First-principles data

We ran rVV10 on Sn₂ReMoS₈ (space group No. 1) and found that its density of states within about 0.4 eV of the Fermi level is 0.373 states/eV per atom.
We ran PBEsol on the point defect Li_{Zn} in Zn₄PdPt₂ (space group No. 139) (1 in 16) and found that its density of states within about 0.4 eV of the Fermi level is 0.283 states/eV per atom.
We ran r²SCAN on the point defect Cr_{Nb} (6-fold site) in Nb₃Si₂ (space group No. 127) (1 in 18) and found that its density of states within about 0.4 eV of the Fermi level is 0.531 states/eV per atom, its spin polarisation near the Fermi level is 8.31 %, its net spin moment of the cell is 3.692 μB and its largest spin moment on one atom is 2.880 μB.
We ran r2SCAN+D3(BJ) on the neutral point defect Vac_{Mg} (site 4 of 4) in SnIn₄Mg₇ (space group No. 164) (48-atom cell) and found that its density of states within about 0.4 eV of the Fermi level is 0.340 states/eV per atom.
When SnYb₂Ge₂ (space group No. 127) is calculated with r²SCAN (remark: doubtful: two programs disagree under PBEsol), the density of states within about 0.4 eV of the Fermi level is 4.254 states/eV per atom.
When a neutral In-on-Sb antisite in Au4In2Sb (space group P21/m) (28-atom cell) is calculated with HSE06, the density of states within about 0.4 eV of the Fermi level is 0.337 states/eV per atom.
When the point defect N_{O} (site 1 of 3) in Mn₃TeO₈ (space group No. 12) (12.5% N) is calculated with optB86b-vdW (remark: not the ground state), the density of states within about 0.4 eV of the Fermi level is 0.331 states/eV per atom, the spin polarisation near the Fermi level is 22.81 %, the net spin moment of the cell is 9.249 μB and the largest spin moment on one atom is 3.207 μB.
When the neutral point defect Ag_{In} in In₃AgPtIrY₃ (space group No. 143) (27-atom cell) is calculated with r²SCAN, the density of states within about 0.4 eV of the Fermi level is 0.540 states/eV per atom.
We ran r2SCAN+D3(BJ)-ATM on the neutral point defect Se_{Te} (site 2 of 2) in Pt₅S₅Se₃Te₂ (space group No. 156) (45-atom cell) and found that its density of states within about 0.4 eV of the Fermi level is 0.230 states/eV per atom.
We ran optB86b-vdW on the neutral point defect Coᵢ in Al₅Co (space group No. 140) (24-atom cell) and found that its density of states within about 0.4 eV of the Fermi level is 0.361 states/eV per atom.
We ran r²SCAN on the point defect Hf_{Sc} in Al₂Cu₄TiSc (space group No. 70) (1 in 4) and found that its density of states within about 0.4 eV of the Fermi level is 0.317 states/eV per atom.
When HfMn4P2 (space group P42/mnm) is calculated with LDA, the density of states within about 0.4 eV of the Fermi level is 0.919 states/eV per atom.